Formula & Space group & System & Functional & Remark & Result \\
\hline
one Co adatom on 0.25 ML Cl/Ir(111) & - & - & DFT (PBEsol) & it has partly or wholly broken a bond of the surface; the added element's arrangement is assumed & dTS(ad–Cl), shortest, lowest-barrier hop 2.09 Å; height above the topmost atom of the clean surface at the saddle point of the lowest-barrier hop 0.20 Å; Bader charge in the transition state (TS) of the easiest hop 0.83 e; abs(μ_spin) on the adatom (Hirshfeld, easiest-hop saddle) 2.06 Bohr magnetons \\
gaseous Hf(NHtBu)(OMe)3⁻ & - & doublet, anion of: (tert-butylamido)trimethoxohafnium & ωB97X-D3(BJ) & the ion is at best metastable & largest ∠O–Hf–O 158 degrees \\
oxygen interstitial near the heterointerface of an amorphous HfO2 film on amorphous InGaZn4O7 & - & 0.5 Å into the amorphous InGaZn4O7 from interface 1, bonded to 2 O at charge +2, bonded to 2 Hf + 1 Zn at charge -2 & TASK & one site in one model; shallow levels aren't counted; includes a wider rearrangement of the stack; the defect moves or rebonds away from this site; its depth differs with its charge & stable defect charge at EF − EV = 0, with EV that of a-InGaZn4O7 2 e; equilibrium charge state at EF = EC in a-InGaZn4O7 -2 e \\
reaction Hf(CH3O)(MeCp)2(CH3)* → Hf(CH3O)(MeCp)2* + CH3* on Si-terminated HfSi(210) (axes b < c < a) & - & - & r2SCAN+rVV10//rev-vdW-DF2 & this method puts whole depositions too far uphill & ΔE_rxn (species adsorbed separately) -0.27 eV \\
amorphous 1:2:1 indium-gallium-zinc oxide & - & H atom (neighbours Ga at 1.58 Å (which has 3 O), Ga at 1.99 Å (3 O); nearest O at 2.66 and 2.67 Å) at an O vacancy holding one H (charge 0; as H on metal; the missing O was bonded to 2 Ga and 1 Zn; nearest metals Ga at 1.7 Å, Ga at 1.9 Å, Zn at 2.6 Å, Ga at 3.0 Å and Ga at 3.2 Å) & HSE06 on r2SCAN geometries & a learned potential made the glass; it may ionize in a larger cell; this form is never the stable one in HSE06 & s-orbital spin population in the atom's PAW sphere 0.006 electrons \\
Zn diffusion along the coincidence interface of Cu(111) with C-terminated 3C-SiC(-1-1-1) & - & matched at 13:9 surface cells, rotated by 13.9°, SiC strained by -1.4% and -1.4% & RPBE & the same calculation in r2SCAN missed its lab check; an idealized interface & ΔE_seg (reference: most stable solute site in bulk Cu, negative = segregation favored) -0.07 eV \\
Ge(111) surface with each topmost Ge atom bonded to one H atom & - & etch step (*Ge)SiH(OH)2 + HCl(g) → *GeH + SiHCl(OH)2(g) (HCl breaking the last Si-Ge back bond), 1.25 nm² cell & HSE06-D3(BJ)//r2SCAN+rVV10 with a CCSD(T) cluster correction & not checked against measurements & pre-reaction adsorption energy (negative = favorable) -0.30 eV; ΔE_rxn with reactants and products at infinite separation -0.63 eV; energy change on forming the adsorbed products from the separated reactants -0.91 eV; E_des of the gaseous product 0.28 eV \\
the reaction Ru(PhEt)(chd)* → Ru(cyclo[C(CHCH3)CHCHCHCHCH])(chd)* + H* on Ru(0001) precovered with 7.5 CO per nm² & - & 1.59 nm² cell, PhEt: ethylbenzene, chd: 1,3-cyclohexadiene & r2SCAN+rVV10//rev-vdW-DF2 & the same calculation in rev-vdW-DF2 missed its lab check on clean surfaces' barriers; the barrier may be too high, as the path starts above the reactants' lowest state; any barrier to entering the layer is left out & energy of the activated complex relative to the reactant in the gas phase -1.77 eV \\
c-Ge (Fd-3m) at a substitutional Be doping level of 6.8×10²⁰ cm⁻³ (atomic fraction 1.56%) & - & periodic array of neutral dopants, at the undoped r2SCAN lattice, no spin-orbit coupling, conduction band edge taken at L & LAK on r2SCAN geometries & the same calculation in HSE06 missed its lab check & ΔEBM (pristine host, rigid-band model, equal hole density) 0.877 eV; optical mass m_opt of the pristine host in the rigid-band approximation (RBA) at equivalent hole doping 0.327 mₑ; unscreened intraband plasma energy ħω_p of the dopant-free host with the Fermi level rigidly shifted to the same hole density 2.40 eV \\
Rh_2 adsorbed on the (2×1) O/W(110) surface with 0.50 ML O in triply coordinated sites & - & lowest form found, including any reaction with the surface & RPBE & the same calculation in r2SCAN+rVV10 missed its lab check; it reacts with the surface, and a lower structure may well be missing & −E_form per atom of the adsorbed cluster, relative to isolated adatoms (positive = stable) 0.10 eV; energy per atom relative to the bulk metal 0.01 eV; energy released per atom on forming the adsorbed cluster from free gas-phase atoms (positive if exothermic) 4.98 eV \\
bare cubic TaN(100), distorted & - & C atom (bonded to 3 H and N; one of 6 alike) of intact adsorbed ZrCp(NMe2)3, coverage 0.65 per nm² & r2SCAN on r2SCAN+rVV10 geometries & the thin slab distorts; the surface is metastable, as it has a lower form & Bader effective charge of carbon in the ground state 0.36 e; QTAIM charge of C in the presence of the core hole, including the hole's charge -0.81 e; ΔN_Bader of the adsorbate (core-hole state minus ground state, overestimates charge transfer) 0.62; range of initial-state C 1s core-level shifts among like atoms (max − min) 0.48 eV \\
bare a-Al2O3 & - & etch step COF2(g) → COF (on 1 Al and 1 O) + F (on 1 Al), with the surface's O-Al parted (COF2 breaking its C-F bond), 1.11 nm² cell & r2SCAN+rVV10 & not checked against measurements; one patch of a glass that a learned potential made; the path starts from an adduct; the saddle covers only a later part of the step & E_act (adsorbed reactants → TS) 0.03 eV; saddle-point energy relative to the separated-reactant asymptote -1.76 eV \\
dissociation of adsorbed CH3CCHC into adsorbed CH2CCHC and H on Rh(100) & - & - & optB88-vdW//rev-vdW-DF2 & the same calculation in rev-vdW-DF2 missed its lab check & activation energy from the adsorbed reactant 0.71 eV \\
gaseous Fe(CO)4(NH3) & - & name: amminetetracarbonyliron & binary-encounter-Bethe (BEB) theory on G0W0 levels//ωB97X-D3(BJ) & not checked against measurements & total ionisation cross section σ_ion for 8 eV electrons 0.116 Å²; total ionisation cross section σ_ion for 10 eV electrons 0.695 Å²; total ionisation cross section σ_ion for 12 eV electrons 1.31 Å²; total ionisation cross section σ_ion for 15 eV electrons 2.29 Å²; total ionisation cross section σ_ion for 20 eV electrons 5.67 Å²; total ionisation cross section σ_ion for 30 eV electrons 11.6 Å² \\
bare β-Mo2N(001) & - & ordered monolayer of the thiol C12H26S (R-SH → RS* + ½ H2, R = dodecyl), 5.54 molecules per nm², 1 per cell & rev-vdW-DF2 & r2SCAN+rVV10's magnetism here may be an artefact & number of gauche defects in the chains 0 per cell; mean count of surface attachment bonds 2 per molecule; bond length ⟨r(S_mol–Mo_surf)⟩ 2.53 Å \\
silyl-transfer reaction WBr5 + SiH2Cl2 → W(SiHCl2)Br4 + HBr in the gas phase & - & - & ωB97X-D3(BJ) & an atom bridges the metal and another atom in the product & ΔS_rxn at 298 K and 1 bar -22.3 J/(mol K); vibrational zero-point term in ΔrH -5.2 kJ/mol \\
zinc-blende SiGe & F-43m & Ta on Si's site, an ordered alloy, charge 0, spin 1/2, about D2d symmetry, nucleus: Si with 4 Ge at 2.39 to 2.40 Å, 7.87 Å from the atom with the most spin, mean of 8 alike & r2SCAN on HSE06 geometries & - & integrated spin magnetization in the atom's Voronoi volume 0.001 electrons \\
the gas-phase ligand exchange TaHI4 + SiH4 → TaH2I3 + SiH3I & - & - & ωB97X-D3(BJ) & - & newly formed Ta–H bond distance in product 1 1.74 Å; MBO of the newly formed Ta–H bond in product 1 0.97; Hirshfeld charge of Ta in the first product 0.38 e; r(Si–I) for the bond formed in the second product 2.42 Å; Mayer bond index for the Si-I bond formed in the second product 1.14; Hirshfeld (stockholder) charge on the second product's Si atom 0.28 e \\
ZnF2(110) with a single ZnF2 unit added & - & ligand transfer F* + Hhfac → hfac* + HF, which hands hfac to the added Zn atom (originally bonded to 5 F), 1.65 nm² cell & RPBE//r2SCAN+rVV10 & not checked against measurements & pre-reaction adsorption energy, negative for a bound state -0.07 eV; ΔE (separated reactants → separated products) 0.00 eV; energy of the adsorbed product state with respect to the separated reactants -0.09 eV; energy to desorb the gaseous product 0.09 eV \\
h-BN & P63/mmc, No. 194 & aluminum-aluminum pair (Al_B–Al_B), at the measured lattice, charge +1, spin 1/2, about C2 symmetry, nucleus: N with 3 B at 1.43 to 1.47 Å, 2.42 Å from the atom with the most spin, mean of 2 alike & r2SCAN on HSE06 geometries & - & e²Qq/h (¹⁴N) 0.57 MHz; integrated spin magnetization in the atom's Voronoi volume 0.028 electrons \\
baddeleyite-type HfO2 & - & tungsten-calcium pair (W_Hf–Ca_Hf), charge -2, spin 1, about C1 symmetry, nucleus: Hf with 7 O at 1.97 to 2.30 Å, 3.39 Å from the atom with the most spin & PBEsol on HSE06 geometries & - & integrated spin magnetization in the atom's Voronoi volume 0.025 electrons \\
inward transport of O at the Si-terminated C49-TiSi2(021) surface & - & axes a < c < b, 1.2 O atoms/nm², from its most stable site on the surface to that up to 2.37 Å deep & r2SCAN+rVV10 on rescaled rev-vdW-DF2 geometries & not checked against measurements; the real surface would probably be partly covered by its own adatoms; the saddle leads to a state with a displaced host atom & ZPE-uncorrected overall barrier 2.67 eV \\
OH-terminated α-cristobalite SiO2(101), 4.9 single SiOH/nm² & - & reaction O-H* + CrO2Cl2 → O-CrO2Cl* + HCl (first ligand exchange), 1.63 nm² cell & transition-state theory on ωB97M-V//r2SCAN+rVV10 & r2SCAN+rVV10 missed its lab check on barriers & log10 of the reaction rate per free site in s⁻¹ from the gas at 1 Torr and 100 °C -5.0; log10 of the reaction rate per free site in s⁻¹ from the gas at 1 Torr and 200 °C -3.9; log10 of the reaction rate per free site in s⁻¹ from the gas at 1 Torr and 300 °C -3.2; log10 of the reaction rate per free site in s⁻¹ from the gas at 1 Torr and 400 °C -2.7; log k (base 10, s⁻¹) referenced to the adsorbed state, T = 100 °C 1.8; log k (base 10, s⁻¹) referenced to the adsorbed state, T = 200 °C 3.8 \\
amorphous In-Zn oxide (In:Zn = 1:3) & - & O vacancy (charge 0) & r2SCAN meta-GGA & not checked against measurements; a learned potential made the glass; with the core hole its sign may differ; most sites may ionize in a larger cell; some sites aren't minima in HSE06; some sites include a lasting rearrangement of the glass & mean of 27 per-site averages of the initial-state O 1s XPS binding energy shift for oxygen within 4 Å of the defect, with respect to the same atoms in its absence 0.03 eV; O 1s core-level shift ΔEB in the initial-state approximation, averaged over all O within 4 Å of the defect and referenced to those atoms without the defect (lowest value among 27 sites) -0.13 eV; maximum over 27 defect sites of the mean initial-state O 1s core-level binding-energy shift of O atoms within 4 Å of the defect, relative to the same atoms without the defect 0.15 eV; O 1s initial-state core-level shift, 1σ across 27 sites, per-site mean over O within 4 Å of the defect, relative to the same atoms without the defect 0.06 eV \\